Boltzmann equation in r2SCAN gives TaLi5O5 in C2/m, no. 12 a ratio of coherence conductivity κ_c to total lattice thermal conductivity κ_L at room temperature (BTE with the r2SCAN functional) of 12.62 %, a lattice thermal conductivity anisotropy κ_max/κ_min at room temperature (r2SCAN) of 2.14, a lowest directional κ_L at room temperature (r2SCAN) of 3.66 W m⁻¹ K⁻¹, a mean relative phonon linewidth at room temperature (r2SCAN) of 4.7 % and an average κ_L at room temperature (BTE, r2SCAN) of 5.11 W m⁻¹ K⁻¹.
HSE06 hybrid DFT gives β-SnS in Cmcm a calculated direct band gap of 1.05 eV. Experimentally, SnS (orthorhombic, Pnma) has a smallest direct gap of 1.3 eV (approximate).